Calculated properties

orthorhombic Cd₃ZnO₄ in #25
functional: SevenNet-l3i5 (machine-learned potential)
formation energy: -1.06 eV/atom

monoclinic In₂GaAsSb₂ in #5
functional: vdW-DF-cx
electronic DOS in a window of about ±0.4 eV centered on the Fermi energy: 0.476 states/eV per atom

hexagonal SiO₂ in #182, (112̄0) plane strained biaxially by +1.5%
functional: PBE
strain perpendicular to the (112̄0) plane: -0.193 %

double perovskite Cs₂CuBiCl₆ in #225, at 8 GPa
functional: SevenNet-l3i5 (machine-learned potential)
remark: without LO-TO splitting
highest Γ-point phonon frequency: 349 1/cm

cubic Zr₆CuZn in #200
functional: PBEsol
calculated E_gap: 0.00 eV

SnGe in Imm2, -2% uniaxial strain along [010]
functional: r2SCAN
electronic DOS in a window of about ±0.2 eV centered on the Fermi energy: 0.062 states/eV per atom
energy relative to the unstrained structure: 3.392 meV/atom
tension-positive uniaxial stress: -1.829 GPa

ZnO
functional: GW (G₀W₀@LDA)
calculated smallest direct gap: 2.198 eV
expt.: band gap = 3.2 eV (300 K)

Ge3Si in R3m, +1.2% shear strain between [0001] and [11-20]
functional: PET-OMat-S (machine-learned potential)
remark: without LO-TO splitting
highest Γ-point phonon frequency: 382 1/cm